Calculated properties

crystal; symmetry; case; theory; remark; result
α-Al2O3; R-3c; C on O's site next to N on O's site, charge +3; DFT-r2SCAN; such values missed their lab check, which had only other elements; "initial-state Al 2p BE shift vs. pristine bulk (one atom, 1.9 Å from defect center) 1.62 eV; Al 2p binding energy shift from the defect-free crystal in the initial-state approximation, for one atom 2.4 Å from the defect centre (lower value of 2 site types at this distance) 1.38 eV; initial-state chemical shift of the aluminum 2p binding energy, referenced to the perfect lattice, for the atom with the higher value of 2 distinct kinds lying 2.4 Å from the centre of the defect 1.74 eV; Al 2p binding energy shift from the defect-free crystal in the initial-state approximation, for one atom 2.6 Å from the defect centre (lower value of 2 site types at this distance) 1.12 eV; initial-state chemical shift of the aluminum 2p binding energy, referenced to the perfect lattice, for the atom with the higher value of 2 distinct kinds lying 2.6 Å from the centre of the defect 1.29 eV; initial-state Al 2p BE shift vs. pristine bulk (one atom, 3.0 Å from defect center) 1.26 eV"
2H-AlN; -; B-for-Al substitution neighboring an Al monovacancy, charge -3; DFT-r2SCAN; such values missed their lab check, which had only other elements; "Al 2p binding energy shift from the defect-free crystal in the initial-state approximation, for one atom 2.5 Å from the defect centre (lower value of 2 site types at this distance) -1.52 eV; initial-state chemical shift of the aluminum 2p binding energy, referenced to the perfect lattice, for the atom with the higher value of 2 distinct kinds lying 2.5 Å from the centre of the defect -1.46 eV; Al 2p binding energy shift from the defect-free crystal in the initial-state approximation, for one atom 2.6 Å from the defect centre (lower value of 2 site types at this distance) -1.69 eV; initial-state chemical shift of the aluminum 2p binding energy, referenced to the perfect lattice, for the atom with the higher value of 2 distinct kinds lying 2.6 Å from the centre of the defect -1.45 eV; initial-state Al 2p BE shift vs. pristine bulk (one atom, 3.4 Å from defect center) -1.70 eV; Al 2p binding energy shift from the defect-free crystal in the initial-state approximation, for one atom 4.0 Å from the defect centre (lower value of 2 site types at this distance) -1.63 eV"